Simulation summary

crystal, case, theory, result
gas-phase ligand exchange PtH2(CH3)Cp + AlH3 → PtH3Cp + AlH2(CH3), -, ωB97X-D3(BJ), "molar entropy of the transition structure for elementary step 1 of 2 on the singlet PES relative to the separated reactants (298 K, 1 bar) -151.7 J/(mol K); ΔZPVE (TS minus isolated reactants, singlet PES, step 1 of 2) 6.8 kJ/mol"
gas-phase ligand exchange NbCp(CO)4 + Al(CH3)3 → Nb(CH3)(CO)4 + Al(CH3)2Cp, -, ωB97X-D3(BJ), "relative entropy of the transition state with respect to the separated reactants at 298 K and 1 bar, singlet pathway -221.0 J/(mol K); ZPE contribution to the activation enthalpy ΔH‡ relative to separated reactants, singlet path 7.4 kJ/mol"
the gas-phase oxygen transfer Ir(hfac)(CO)2 + N2O → IrO(hfac)(CO)2 + N2, hfac: hexafluoroacetylacetonate, ωB97X-D3(BJ), "molar entropy of the transition structure for elementary step 2 of 2 on the singlet PES relative to the separated reactants (298 K, 1 bar) -133.4 J/(mol K); ΔZPVE (TS minus isolated reactants, singlet PES, step 2 of 2) -8.3 kJ/mol"
the gas-phase ligand exchange WHF5 + AlH3 → WH2F4 + AlH2F, -, ωB97X-D3(BJ), "molar entropy of the transition structure for elementary step 2 of 2 on the singlet PES relative to the separated reactants (298 K, 1 bar) -173.8 J/(mol K); ΔZPVE (TS minus isolated reactants, singlet PES, step 2 of 2) 17.0 kJ/mol"